PET-OMAD-S (machine-learned potential) gives Pb3SnSeTe3 (P4/mmm) an elastic modulus C44 of 8.05 GPa, a Poisson's ratio (Voigt–Reuss–Hill average) of 0.280, a v_L (polycrystal) of 2.885 km s⁻¹, a transverse acoustic velocity v_T in polycrystalline form of 1.595 km s⁻¹ and a Debye temperature from elastic constants of 167.2 K.

MACE-MPA-0 (machine-learned potential) gives MgZn4O5 (I-4m2, tetragonal) an elastic modulus C44 of 66.65 GPa.

MACE-MPA-0 (machine-learned potential) gives AgAlSSe (R3m, rhombohedral) an elastic modulus C44 of 8.88 GPa, a Poisson's ratio (Voigt–Reuss–Hill average) of 0.395, a v_L (polycrystal) of 3.758 km s⁻¹, a transverse acoustic velocity v_T in polycrystalline form of 1.567 km s⁻¹ and a Debye temperature from elastic constants of 182.4 K.

SevenNet-l3i5 (machine-learned potential) predicts that Sr2SbCl (P4/mmm, tetragonal) has an elastic modulus C44 of 4.09 GPa.

PET-OMat-S (machine-learned potential) predicts that NbZrTiN3 (P3m1) has an elastic modulus C44 of 168.7 GPa, a Poisson's ratio (Voigt–Reuss–Hill average) of 0.297, a v_L (polycrystal) of 7.867 km s⁻¹, a transverse acoustic velocity v_T in polycrystalline form of 4.224 km s⁻¹ and a Debye temperature from elastic constants of 633.1 K.

PET-MAD-S 1.6 (machine-learned potential) predicts that MoTi2N3 (P-3m1, trigonal) has an elastic modulus C44 of 189.8 GPa, a Poisson's ratio (Voigt–Reuss–Hill average) of 0.286, a v_L (polycrystal) of 8.195 km s⁻¹, a transverse acoustic velocity v_T in polycrystalline form of 4.486 km s⁻¹ and a Debye temperature from elastic constants of 699.7 K.

PET-OMat-S (machine-learned potential) predicts that Co9PtNi2 (P4/mmm, tetragonal) has an elastic modulus C44 of 140.5 GPa, a Poisson's ratio (Voigt–Reuss–Hill average) of 0.239, a v_L (polycrystal) of 5.250 km s⁻¹, a transverse acoustic velocity v_T in polycrystalline form of 3.073 km s⁻¹ and a Debye temperature from elastic constants of 452.3 K.

MACE-MPA-0 (machine-learned potential) predicts that Cu2ScGaO4 (P-3m1, trigonal) has an elastic modulus C44 of 25.57 GPa, a Poisson's ratio (Voigt–Reuss–Hill average) of 0.344, a v_L (polycrystal) of 6.120 km s⁻¹, a transverse acoustic velocity v_T in polycrystalline form of 2.984 km s⁻¹ and a Debye temperature from elastic constants of 431.0 K.

MACE-MPA-0 (machine-learned potential) predicts that Hf2TaC2N (P-3m1, trigonal) has an elastic modulus C44 of 200.5 GPa, a Poisson's ratio (Voigt–Reuss–Hill average) of 0.234, a v_L (polycrystal) of 6.416 km s⁻¹, a transverse acoustic velocity v_T in polycrystalline form of 3.779 km s⁻¹ and a Debye temperature from elastic constants of 549.4 K.

MACE-MPA-0 (machine-learned potential) predicts that Sr2TiNbO6 (P4/mmm, tetragonal) has an elastic modulus C44 of 76.35 GPa.

SevenNet-l3i5 (machine-learned potential) gives In2SbAs (P-4m2, tetragonal) an elastic modulus C44 of 18.93 GPa, a Poisson's ratio (Voigt–Reuss–Hill average) of 0.327, an empirical-model Hv of 2.436 GPa, a v_L (polycrystal) of 3.421 km s⁻¹, a transverse acoustic velocity v_T in polycrystalline form of 1.734 km s⁻¹ and a Debye temperature from elastic constants of 180.4 K.

PET-OMat-S (machine-learned potential) predicts that MgSb2TiS6 (R3, rhombohedral) has an elastic modulus C44 of 16.66 GPa.

SevenNet-0 (machine-learned potential) predicts that CuNiAl3 (P3m1, trigonal) has an elastic modulus C44 of 29.39 GPa, a Poisson's ratio (Voigt–Reuss–Hill average) of 0.376, a v_L (polycrystal) of 6.065 km s⁻¹, a transverse acoustic velocity v_T in polycrystalline form of 2.708 km s⁻¹ and a Debye temperature from elastic constants of 374.0 K.

MACE-MPA-0 (machine-learned potential) predicts that HgNb2 (P63/mmc, hexagonal) has an elastic modulus C44 of 33.27 GPa.

SevenNet-0 (machine-learned potential) predicts that Zn2HfGeO6 (R3, rhombohedral) has an elastic modulus C44 of 78.57 GPa.

MACE-MPA-0 (machine-learned potential) gives Ga4Al3As6P (I-4m2, tetragonal) an elastic modulus C44 of 48.93 GPa, a Poisson's ratio (Voigt–Reuss–Hill average) of 0.292, an empirical-model Hv of 5.412 GPa, a v_L (polycrystal) of 5.318 km s⁻¹, a transverse acoustic velocity v_T in polycrystalline form of 2.882 km s⁻¹ and a Debye temperature from elastic constants of 336.2 K.

SevenNet-l3i5 (machine-learned potential) gives TiInO3 (R3c, rhombohedral) an elastic modulus C44 of 39.94 GPa.

PET-MAD-S 1.6 (machine-learned potential) gives B6AlP7 (R3m) an elastic modulus C44 of 102.5 GPa, a Poisson's ratio (Voigt–Reuss–Hill average) of 0.189, an empirical-model Hv of 17.83 GPa, a v_L (polycrystal) of 10.33 km s⁻¹, a transverse acoustic velocity v_T in polycrystalline form of 6.396 km s⁻¹ and a Debye temperature from elastic constants of 900.3 K.

r2SCAN meta-GGA gives Pt3Al (Pm-3m) an elastic modulus C44 of 123.9 GPa, a Poisson's ratio (Voigt–Reuss–Hill average) of 0.319, a v_L (polycrystal) of 4.731 km s⁻¹, a transverse acoustic velocity v_T in polycrystalline form of 2.440 km s⁻¹ and a Debye temperature from elastic constants of 331.8 K.

DFT (PBEsol) gives Cd2Ge (Fm-3m, cubic) an elastic modulus C44 of 12.39 GPa, a Poisson's ratio (Voigt–Reuss–Hill average) of 0.408, a v_L (polycrystal) of 3.132 km s⁻¹, a transverse acoustic velocity v_T in polycrystalline form of 1.234 km s⁻¹ and a Debye temperature from elastic constants of 147.2 K.

PET-OMAD-S (machine-learned potential) predicts that HgCd2SeTe2 (I-4m2) has an elastic modulus C44 of 18.51 GPa, a Poisson's ratio (Voigt–Reuss–Hill average) of 0.370, a v_L (polycrystal) of 3.028 km s⁻¹, a transverse acoustic velocity v_T in polycrystalline form of 1.377 km s⁻¹ and a Debye temperature from elastic constants of 145.2 K.

SevenNet-l3i5 (machine-learned potential) predicts that SnSi4C5 (P3m1, trigonal) has an elastic modulus C44 of 94.43 GPa, a Poisson's ratio (Voigt–Reuss–Hill average) of 0.271, an empirical-model Hv of 16.63 GPa, a v_L (polycrystal) of 9.174 km s⁻¹, a transverse acoustic velocity v_T in polycrystalline form of 5.141 km s⁻¹ and a Debye temperature from elastic constants of 752.5 K.

SevenNet-l3i5 (machine-learned potential) predicts that SrFI (P63/mmc) has an elastic modulus C44 of 14.57 GPa, a Poisson's ratio (Voigt–Reuss–Hill average) of 0.281, a v_L (polycrystal) of 3.572 km s⁻¹, a transverse acoustic velocity v_T in polycrystalline form of 1.970 km s⁻¹ and a Debye temperature from elastic constants of 216.9 K.

MACE-MPA-0 (machine-learned potential) predicts that HfZrC2 (P4/mmm, tetragonal) has an elastic modulus C44 of 195.7 GPa, a Poisson's ratio (Voigt–Reuss–Hill average) of 0.216, a v_L (polycrystal) of 7.563 km s⁻¹, a transverse acoustic velocity v_T in polycrystalline form of 4.551 km s⁻¹ and a Debye temperature from elastic constants of 639.1 K.